Computed values

TiW2Mo4Al (space group R-3m), neutral Al-on-Ti antisite, 32-atom cell | HISS | density of states within about 0.4 eV of the Fermi level 0.671 states/eV per atom
Ge2HfTa2 (space group No. 127), antimony on the germanium site (Sb_Ge), substituted fraction x = 1/12 | DFT-PBEsol | density of states within about 0.4 eV of the Fermi level 0.421 states/eV per atom
Nb2Pd3 (space group No. 69) | DFT (r2SCAN) | density of states within about 0.4 eV of the Fermi level 0.707 states/eV per atom
MgRh2In (space group P4/mmm) | optB88-vdW | density of states within about 0.4 eV of the Fermi level 0.359 states/eV per atom
Bi4Mg4Pd5 (space group No. 160) | hybrid DFT (HSE06) | density of states within about 0.4 eV of the Fermi level 0.297 states/eV per atom
CaInZn (space group No. 62), silicon on the indium site (Si_In), substituted fraction x = 1/8 | hybrid DFT (HSE06) | density of states within about 0.4 eV of the Fermi level 0.333 states/eV per atom
AgCa2Si3 (space group No. 69), platinum on the silver site (Pt_Ag), substituted fraction x = 1/4 | DFT (r2SCAN) | density of states within about 0.4 eV of the Fermi level 0.226 states/eV per atom
Mg3Pt2Zr (space group No. 26) | DFT (LDA) | density of states within about 0.4 eV of the Fermi level 0.524 states/eV per atom
Nb13Ti3 (space group No. 38) | DFT (r2SCAN) | density of states within about 0.4 eV of the Fermi level 1.453 states/eV per atom
Cu2Ni6Pb11Sn (space group No. 6) | DFT (r2SCAN) | density of states within about 0.4 eV of the Fermi level 0.492 states/eV per atom
B2 RuV (space group No. 221), indium on the vanadium site (In_V), doped with 6.25% indium | DFT-PBEsol | density of states within about 0.4 eV of the Fermi level 1.421 states/eV per atom
Ir3V (space group No. 221), tantalum on the vanadium site (Ta_V), substituted fraction x = 1/8 | rMS-RPBEl | density of states within about 0.4 eV of the Fermi level 0.550 states/eV per atom
Ge4NbNi2Zr (space group No. 99) | DFT (r2SCAN) | density of states within about 0.4 eV of the Fermi level 0.447 states/eV per atom | spin polarisation near the Fermi level -15.65 % | largest spin moment on one atom 0.497 μB
AlHf2Zr (space group No. 123), silicon on the aluminum site (Si_Al), substituted fraction x = 1/8 | r2SCAN+SOC | density of states within about 0.4 eV of the Fermi level 0.800 states/eV per atom
Ba4Ga3Ge (space group No. 25), neutral gallium-site vacancy (V_Ga) (site 2 of 3), periodic cell with 32 atoms | SOGGA11 | density of states within about 0.4 eV of the Fermi level 0.825 states/eV per atom
Ti4NiCu (space group P4/mmm) | DFT-PBEsol | density of states within about 0.4 eV of the Fermi level 0.771 states/eV per atom